Calculated properties

Formula, Space group, System, Theory, Remark, Result
N occupying the oxygen site in a-Ga₂O₃, -, "at an O site with original Ga–O bond lengths of 1.86, 1.89 and 1.96 Å", HSE06, "a learned potential made the glass; not checked against measurements, and a related check on crystals missed; a single hole may be bound too weakly; one site in one model", transition level below conduction band (+1/0) 1.97 eV; transition level below conduction band (0/-1) 1.60 eV; transition level above valence band (+1/0) 1.61 eV; transition level above valence band (0/-1) 1.98 eV
amorphous InGaZnO4 of low density (5.24 g/cm³), -, "O atom (neighbours Ga at 1.82 Å (which has 3 O), Zn at 1.86 Å (3 O), In at 2.26 Å (5 O); 2.61 Å from the defect) at an O vacancy (charge +1; the missing O was bonded to 2 Ga and 2 Zn; nearest metals Ga at 1.7 Å, Ga at 1.9 Å, Zn at 2.5 Å, Zn at 3.3 Å and Zn at 3.7 Å)", r2SCAN, a learned potential made the glass; this form is never the stable one in HSE06, net s spin on the atom (in its PAW sphere) 0.004 electrons; net p spin on the atom (in its PAW sphere) 0.057 electrons
interstitial B in the Mo(110) subsurface, -, "B in its lowest-energy position at depths up to 2.15 Å, 1.8 atoms nm⁻²", BEEF-vdW on rescaled rev-vdW-DF2 geometries, the same calculation in rev-vdW-DF2 missed its lab check on pure metals, "absorption energy (B taken from gaseous BH3 minus 3/2 H2, negative if exothermic) -0.21 eV; energy relative to B on the surface 0.55 eV"
interstitial H at the (211) twin boundary in C11b MoSi2, -, one solute atom per 0.85 nm², RPBE, not checked against measurements, Rice-Wang change in the work of separation per solute atom (negative if embrittling) (solute left where the cleavage finds it) -0.89 eV
H₂O/α-cristobalite SiO₂(101) with 4.9 F nm⁻², -, "molecular adsorption, coverage 0.61 nm⁻²", r2SCAN+rVV10, -, net Bader charge on the adsorbate 0.01 e; vacuum level shift on adsorption -0.33 eV
the reaction COOH* → COH* + O* on Ru(10-15), -, -, harmonic transition-state theory on r2SCAN+rVV10//rev-vdW-DF2, the same calculation in rev-vdW-DF2 missed its lab check on barriers, "log10 of the forward rate constant in s⁻¹ (200 °C) 2.4; log10 of the forward rate constant in s⁻¹ (300 °C) 4.2; log10 of the forward rate constant in s⁻¹ (400 °C) 5.4; log10 of the backward rate constant in s⁻¹ (300 °C, per site at unit coverages) -2.4"
"initially bare Si0.5Ge0.5(100), with buckled dimers (p(2×2)), after adsorbing 1.6 Br per nm²", -, surface area of 1.23 nm² per cell, RPBE//r2SCAN+rVV10, one random arrangement of the alloy; r2SCAN+rVV10 missed its lab check on level shifts, shift of the vacuum level from the unmodified surface (against the potential deep in the slab) 0.34 eV
amorphous In-Ga-Zn oxide (In:Ga:Zn = 1:1:2), -, "O atom (bonded to 2 In, 1 Ga and 1 Zn; 3.39 Å from the defect) at an O vacancy holding one H (charge -1; as H on metal; the missing O was bonded to 2 In and 2 Zn; nearest metals Zn at 1.6 Å, In at 1.9 Å, Zn at 2.3 Å, In at 2.8 Å and Zn at 3.5 Å)", LAK on r2SCAN geometries, "such values missed their lab check; a learned potential made the glass; metals trap two of the electrons, and in HSE06 such forms are almost never as stable as charge +1", quadrupole coupling C_Q of ¹⁷O 4.29 MHz
halite-type AlN with yttrium replacing 8.33% of the host cations, -, "zero stress, one Al₄₄Y₄N₄₈ special quasirandom structure (SQS)", r2SCAN+rVV10, this method missed its lab check, energy relative to the wurtzite phase 342.9 meV per formula unit
anatase-type TiO₂ with Ti-site co-doping by 2 Sc and 1 W per 16 formula units, -, "minimum-energy configuration among those examined, no residual stress, sp. gr. P4̄m2, anatase parent-cell axes (a ≤ b), monodomain at constant strain and 0 K", LDA, the same calculation in r2SCAN+rVV10 missed its lab check; functionals give different space groups, mean static permittivity 51.6; static permittivity along a 65.9; static permittivity along b 65.9; static permittivity along c 23.0
scission of the Si-N bond of Si(OH)₃-NHSiH₃ (a Si3N4 model cluster) by HF₂⁻ in aqueous solution, -, "microsolvated by 3 extra waters, 1 mol/L etchant, associative route, not the most favorable path found", PBE0-D3(BJ)/SMD//B3LYP-D4, this method missed its lab check; ωB97M-V's Si-N barriers are far below those from measured etch rates, Gibbs energy barrier at 25 °C (largest rise from the reactants or any minimum reached first) 65.8 kJ/mol
clean m-HfO₂(1̄11), -, "surface O atom (bonded to 2 Hf, and to Si of the adsorbate; 0.1 Å above the adsorbate-free surface's top heavy atom) beside reacted SiH4 (split into SiH3 (on O) and H (on Hf)), adsorbed at an areal density of 0.76/nm²", r2SCAN on r2SCAN+rVV10 geometries, other products may be lower, "Bader charge of O (ground state) -1.49 e; Bader charge of O (with the core hole, counting its charge) -0.89 e"
alpha-aluminum oxide, -, "point defect C_Al, charge +3, spin 1, about C1 symmetry, nucleus: Al with 6 O at 1.84 to 2.03 Å, 2.0 Å from the atom with the most spin", HSE06, -, quadrupole coupling eQVzz/h of ²⁷Al 5.37 MHz; field-gradient asymmetry η 0.68; net spin on the atom (in its Voronoi cell) -0.010 electrons; net s spin on the atom (in its PAW sphere) -0.003 electrons; net p spin on the atom (in its PAW sphere) -0.005 electrons; net d spin on the atom (in its PAW sphere) -0.003 electrons
gas-phase reaction GeMe2(NH2)2 → GeMe2(NH2) + NH2, -, -, r2SCAN-D4//PBE0-D3(BJ), not checked against measurements, bond dissociation enthalpy at 298 K 339.5 kJ/mol
dissociation of adsorbed Si₂H₆ to adsorbed SiH₃SiH₂ and H on Ir(111) with 3.1 preadsorbed acetylacetonate ligands per nm², -, "1.61 nm² cell, acac: acetylacetonate", r2SCAN+rVV10//rev-vdW-DF2, "the same calculation in rev-vdW-DF2 missed its lab check on clean surfaces' barriers; the layer rearranges into a lower form than its reference; the layer rearranges into a higher form than its reference, and a lower one may exist; the layer has a lower arrangement that the search missed; the barrier may be too high, as the path starts above the reactants' lowest state; the search may have missed a lower arrangement of the layer; the saddle is mainly another motion than the bond's breaking", reverse activation barrier from the separately adsorbed products 2.36 eV
Σ67 [1̄11](972) STGB in fcc Al, -, -, r2SCAN, -, "radius of the largest interstitial hole, to the nearest nucleus 2.26 Å"
neutral Rh atom interacting with a neutral Hg atom in vacuum, -, "lowest electronic state found, relative to the separated-atom limit", scalar-relativistic CCSD(T), not checked against measurements, interaction energy (2.6 Å apart) -0.386 eV
carbon-doped oxide (SiCOH) with one CH3 per Si (amorphous Si₂₂C₂₂O₃₃H₆₆ model), -, "reaction Si-CH3 + H2 → Si-H + CH4 of one molecule with one Si-CH3 bond, scission of a representative 1.85 Å bond, with 3 O and 1 C around the attacked silicon and 3 H and 1 Si around the leaving carbon, whose other bonds lie 110°, 111° and 112° from it", r2SCAN+rVV10, the glass is a bond-switching model; other bonds change too, zero-point correction to the transition-state energy (relative to the free gas and the empty glass) 0.15 eV
the gas-phase ion-pair formation e⁻ + MnO3Cl → MnO3⁺ (rearranged) + Cl⁻ + e⁻, -, -, PBE0-D3(BJ)//ωB97X-D3(BJ), not checked against measurements; the double hybrid and the other functionals disagree, thermochemical threshold energy at 0 K 8.95 eV
AcBbA BcCaB structure of bilayer α-In₂Se₃ with octahedral sides out and tetrahedral sides in, -, "bottom-up stacking notation, uppercase anions, clamped-ion calculation with symmetric dual-gate doping and 300 K carriers", rev-vdW-DF2 with spin-orbit coupling, not checked against measurements; rough if the carriers fill a light pocket, Fermi level minus the valence band maximum with 3×10¹³ holes per cm² 1 meV; Fermi level minus the valence band maximum with 1×10¹³ holes per cm² 34 meV; Fermi level minus the valence band maximum with 0.3×10¹³ holes per cm² 65 meV; Fermi level minus the conduction band minimum with 0.3×10¹³ electrons per cm² 56 meV; Fermi level minus the conduction band minimum with 1×10¹³ electrons per cm² 132 meV; Fermi level minus the conduction band minimum with 3×10¹³ electrons per cm² 373 meV
rhombohedral-stacked WSe₂ bilayer in the AbA BcB configuration, -, "under a normal load of 1 GPa, stacking sequence read from the bottom, uppercase = anion", rev-vdW-DF2, not checked against measurements, electrostatic potential step (vacuum above minus below) -67.2 mV; interlayer shear mode of rigid layers 17.5 cm-1; interlayer breathing mode of rigid layers 30.4 cm-1; splitting of the top two valence bands at K 79 meV; mean electrostatic potential at the upper layer's atoms minus the lower's -64.7 mV
non-crystalline In-Zn oxide of metal composition In:Zn = 1:3, -, "O atom (bonded to 4 Zn; 3.14 Å from the defect) at interstitial H (charge -1; as a hydroxyl; nearest metals Zn at 2.3 Å, Zn at 2.4 Å, Zn at 2.5 Å, Zn at 2.7 Å and Zn at 2.9 Å)", LAK on r2SCAN geometries, "such values missed their lab check; a learned potential made the glass; it may ionize in a larger cell; metals trap two of the electrons, and in HSE06 such forms are almost never as stable as charge +1; includes a lasting rearrangement of the glass", quadrupole coupling C_Q of ¹⁷O -3.10 MHz
hydroxylated bixbyite In₂O₃(111) with 3.4 bridging OH/nm², -, "reaction O-H* + O-InMe2* → (O)2InMe* + CH4 (later ligand exchange; following O-H* + InMe3 → O-InMe2* + CH4; the grafted In is bonded to one O and one OH of the surface), A = 1.78 nm² per surface cell", HSE06-D3(BJ)//r2SCAN+rVV10, not checked against measurements, "reaction energy (to the separated products) 1.03 eV; reaction energy (to the separated products, at the best site found) 0.87 eV; reaction energy (to the adsorbed products, before desorption) 0.82 eV; desorption energy of the gaseous product 0.22 eV"
Ti5Si3, P63/mcm, Cu migration by the interstitial mechanism, optB86b-vdW on r2SCAN geometries, not checked against measurements, migration barrier (along [001]) 0.22 eV; migration barrier (in all three dimensions) 2.75 eV; solution energy at the highest saddle (against bulk Cu) 1.40 eV
neutral Si atom interacting with a neutral Ar atom in vacuum, -, "energies in the center-of-mass system, collision at zero impact parameter, lowest state found", scalar-relativistic r2SCAN, not checked against measurements, distance of closest approach (at 1 eV) 2.064 Å; distance of closest approach (at 3 eV) 1.795 Å; distance of closest approach (at 10 eV) 1.499 Å; distance of closest approach (at 30 eV) 1.237 Å; distance of closest approach (at 100 eV) 0.941 Å; distance of closest approach (at 300 eV) 0.651 Å
Si (silicon), -, "(Hᵢ–Au_Si) defect complex, total magnetic moment 1 μB for q = +1 and 2 μB for q = 0", DD-r2SCAN, the spin is unsure; such values missed their lab check, emission width at 0 K (electron capture at charge +1) 0.10 eV; emission width at 0 K (hole capture at charge 0) 0.09 eV
"coherent, periodic (111) multilayer of perovskite-phase SrTiO₃ and LaScO₃", -, "3 and 1 cation planes in turn, stress-free, space group P1, pseudocubic axes a ≤ b ≤ c, single domain at 0 K and fixed strain", r2SCAN+rVV10 with PBEsol's Born charges and ε∞, "this method missed its lab check; the cell is polar, so this may be a frozen ferroelectric's response; its symmetry isn't settled; omits the quantum motion that keeps real SrTiO3 non-polar", "permittivity between fields of ±1 MV/cm (normal to the layers) 92.2; polarization induced by 1 MV/cm (normal to the layers, in the stiffer sense) 7.91 μC/cm²; energy density stored at 1 MV/cm (normal to the layers, in the stiffer sense) 3.61 J/cm³; polarization induced by 1 MV/cm (normal to the layers, in the softer sense) 8.24 μC/cm²; energy density stored at 1 MV/cm (normal to the layers, in the softer sense) 4.20 J/cm³"
gas-phase ion-pair formation e⁻ + SiF2(NHMe) → SiF2⁻ + NHMe⁺ (rearranged) + e⁻, -, -, PBE0-D3(BJ)//ωB97X-D3(BJ), not checked against measurements, thermochemical threshold energy at 0 K 8.00 eV
HfZrO₄ (HZO), Pc, "(v_O–v_O) defect complex, polar orthorhombic phase, Hf and Zr in alternate (001) planes, charge +2, on the O site with 2 Hf at 2.04 to 2.13 Å and 1 Zr at 2.17 Å and the O site with 2 Hf at 2.12 to 2.24 Å and 2 Zr at 2.15 to 2.26 Å, atom: O with 2 Hf at 2.09 to 2.72 Å and 2 Zr at 2.12 to 2.30 Å, 2.3 Å from the defect", HSE06 ΔSCF on r2SCAN geometries, such values missed their lab check, core-level O 1s binding-energy shift (relative to the same site in the perfect crystal) 0.68 eV; core-level O 1s binding-energy shift (relative to the mean over O's sites in the perfect crystal) 0.45 eV
bare Mo(110) against β-Si₃N₄(0001) with OH and NH densities of 6.0 and 6.0 nm⁻², -, "initial uptake of bis(acetylacetonato)dioxomolybdenum with no inhibitor, p_precursor = 10 Pa", transition-state theory on r2SCAN+rVV10 (no better than guessing on published processes), "this method missed its lab check on sticking probabilities; first steps on ideal surfaces, not a film's selectivity; the slab has a lower form; this approach missed its lab check on selectivity; uptake on Mo(110) may be too high", log10 of the uptake rate on Mo(110) over that on hydroxylated Si3N4 (150 °C) 0.2; log10 of the uptake rate on Mo(110) over that on hydroxylated Si3N4 (250 °C) 1.1; log10 of the uptake rate on Mo(110) over that on hydroxylated Si3N4 (350 °C) 2.0
reaction Rh(MeCp)(chd)* + O* → Rh(cyclo[CH2CHCHCHCHCH])(MeCp)* + OH* on Rh(211), -, "chd: 1,3-cyclohexadiene", rev-vdW-DF2, this method missed its lab check, activation barrier from the separately adsorbed reactants 1.19 eV
"GaN(0001), with H on three in four of the top Ga atoms", -, "band of the Ga-H stretch of GaH bonded to three N (9 modes per cell), in-plane cell area of 1.0 nm²", PBEsol, "not checked against measurements; the slab has an unscreened polarization field; rough, from few k-points", "infrared intensity (per cell, summed over both in-plane directions) 3.4 km/mol"